DFT results

When Pm-3m ZrIr3(110) on Cmce P(010) is calculated with r²SCAN+rVV10, the smallest cross-interface atomic separation is 2.21 Å and the interface dipole barrier is 0.374 eV.

When P63mc AlN(10-10) on P63mc ZnO(10-10) is calculated with r²SCAN+rVV10, the ideal work of separation (W_sep) is 3.75 J/m2, the smallest cross-interface atomic separation is 1.83 Å and the interface dipole barrier is 0.0255 eV.

When Pnnm FeAs2(101)/P-4m2 AlInP2(100) [zincblende (110)] is calculated with r²SCAN+rVV10 with HSE06 band edges, the valence band offset of the film with respect to the substrate is 0.298 eV and the conduction band offset of the film with respect to the substrate is -0.565 eV.

We ran r²SCAN+rVV10 with HSE06 band edges on Pnma SrZrO3(010)/Pm-3m KMgF3(100) and found that its valence band offset of the film with respect to the substrate is 3.57 eV and its conduction band offset of the film with respect to the substrate is -0.922 eV.

We ran HSE06+SOC on Ga0.8125Al0.1875N/Al0.9375In0.0625N, strained to In0.125Al0.875N (0001) and found that its conduction band offset of the second layer with respect to the first layer is 0.739 eV, its theoretical energy gap of the first layer is 3.62 eV and its theoretical energy gap of the second layer is 4.86 eV.

When orthorhombic LaScO3 (space group Pnma) is calculated with a fit to the RPA's screening (on r²SCAN's bands), the inverse range of the dielectric screening is 1.44 Å⁻¹.

When the interface between PdTi and ZrO2 is calculated with r²SCAN with HSE06 band edges (remark: a learned potential made the glass; doubtful), the barrier height ΦBp is 4.05 eV.

When V(110) in contact with Sn-terminated Ti2SnC(0001) (211 MAX type) is calculated with r²SCAN+rVV10, the separation work is 3.38 J/m2, the adhesion work (no more than twice the surface energy of the metal) is 3.38 J/m2, the equilibrium contact angle is 81.0 ° and the interfacial separation is 2.37 Å.